Calculated properties

Q: What does HSE06 give for complex of Ti_Mo and a nearby H adatom in unsupported monolayer 2H-MoS2 (remark: the same atoms are lower as another defect; not checked against measurements)?
A: The formation energy when neutral (from hcp Ti, H2 gas and bcc Mo) is 0.02 eV.

Q: What does harmonic transition-state theory on RPBE//rev-vdW-DF2 give for the elementary step CHCHCCHCH* → CHCHC* + C2H2* on Si-terminated PtSi(011) (b < a < c setting)?
A: The log10 k_f(200 °C) in s⁻¹ is -14.9, the log10 k_f(300 °C) in s⁻¹ is -9.9 and the log10 k_f(400 °C) in s⁻¹ is -6.3.

Task: estimate the r2SCAN+rVV10 result for the reaction Si-Si + H2O → Si-OH + H-Si of one molecule with one Si-Si bond in amorphous SiOₓ with x = 1.5 (modelled as Si44O66) (at the bond with the lowest transition state found) (remark: barely checked against measurements; the glass is a bond-switching model; probably about 0.2 eV too low, to judge by coupled cluster on molecules).
Answer: activation barrier ΔE‡ referenced to the molecule's most stable precursor state at the bond 1.35 eV

Q: What does rev-vdW-DF2 on r2SCAN+rVV10 geometries give for one He atom in organosilica glass (SiCOH) with equimolar CH3 and Si (model composition Si22C22O33H66) (remark: not checked against measurements; the glass is a bond-switching model)?
A: The dissolution energy at the most favourable site (referenced to the free gas, negative for binding, 5-cell median) is -0.04 eV.

Q: What does RPBE//r2SCAN+rVV10 give for the reaction 1/2 F2(g) → F(surface) on bare Ru(0001) following fluorine adsorption, 23.8 × 10¹⁴ cm⁻² F added (0.76 nm^2 surface supercell) (remark: r2SCAN+rVV10 missed its lab check; a rebuilt layer, which a real surface needn't reach)?
A: The mean reaction energy between zero coverage and this coverage is -2.14 eV and the ΔE_r averaged over the coverage interval starting at 15.9 nm⁻² and ending at this coverage is -1.99 eV.

Q: What does HSE06 on r2SCAN geometries give for a Zn atom (bonded to 5 O; 3.61 Å from the defect) at interstitial H (charge -1; as H on metal; nearest metals In at 1.8 Å, In at 2.9 Å, Zn at 3.3 Å, In at 3.4 Å and Zn at 3.5 Å) in a-InGaZnO4 at a low density of 5.24 g/cm³ (remark: such values missed their lab check; a learned potential made the glass; usually not the lowest form at this charge)?
A: The ⁶⁷Zn quadrupole coupling C_Q (eQV_zz/h) is 24.5 MHz.

Q: What does ωB97M-V//ωB97X-D3(BJ) give for the gas-phase dissociative ionization e⁻ + Ti(NH2)(NMe2) → Ti(NMe2) + NH2⁺ + 2 e⁻ (remark: not checked against measurements; a structure keeps a stray imaginary mode; a ground state's spin is unsure)?
A: The thermodynamic threshold energy at 0 K is 15.16 eV.

Q: What does scalar-relativistic r2SCAN give for an isolated pair of neutral Si and Lu atoms (lowest electronic state found)?
A: The HOMO level at 1.2 Å separation is -3.77 eV, the HOMO level at 1.3 Å separation is -3.84 eV, the HOMO level at 1.4 Å separation is -3.92 eV, the HOMO level at 1.5 Å separation is -4.00 eV, the HOMO level at 1.6 Å separation is -4.10 eV and the HOMO level at 1.8 Å separation is -4.36 eV.

Task: estimate the r2SCAN-D4//ωB97X-D3(BJ) result for gaseous Ru(CO)(PH3) (name: carbonyl(phosphine)ruthenium) (remark: not checked against measurements; a ground state's spin is unsure).
Answer: ionization energy without geometry relaxation 7.16 eV, IP_ad 6.63 eV, vertical electron affinity 0.92 eV and electron affinity (adiabatic) 1.09 eV

Task: estimate the r2SCAN+rVV10//rev-vdW-DF2 result for the dissociation of adsorbed Mo(C6H6) into adsorbed Mo and adsorbed C6H6 on the Si-terminated Mo3Si(110) surface (remark: the same calculation in rev-vdW-DF2 missed its lab check; a much lower path may exist; DFT didn't follow the whole path).
Answer: activation barrier relative to the adsorbed reactant 2.66 eV

Q: What does scalar-relativistic r2SCAN give for an isolated neutral Cl–Ni atom pair (pair potential normalized to the Coulomb repulsion of the bare nuclei, lowest electronic state obtained) (remark: not checked against measurements)?
A: The ratio of the interatomic potential to the unscreened nuclear Coulomb repulsion at 1.1 Å is 0.00558, the ratio of the interatomic potential to the unscreened nuclear Coulomb repulsion at 1.2 Å is 0.00362, the ratio of the interatomic potential to the unscreened nuclear Coulomb repulsion at 1.3 Å is 0.00218, the ratio of the interatomic potential to the unscreened nuclear Coulomb repulsion at 1.4 Å is 0.00111, the ratio of the interatomic potential to the unscreened nuclear Coulomb repulsion at 1.5 Å is 0.000333 and the ratio of the interatomic potential to the unscreened nuclear Coulomb repulsion at 1.6 Å is -0.000217.

Q: What does HSE06 give for a Si atom (bonded to 1 O at 1.65 Å and 2 Si at 2.33 Å; 0.0 Å from the defect's centre; 0.6 Å into the Si from the Si/SiO2 interface at the channel's upper face) at a Si dangling bond (backed by two Si and one O) (charge 0; spin moment 1 μB; 0.6 Å into the Si from the Si/SiO2 interface at the channel's upper face) in a stack of HfO2/SiO2 on Si(001) (model 2) (remark: one small model of the interface)?
A: The ground-state intrinsic atomic orbital (IAO) charge on the silicon atom is 0.52 e.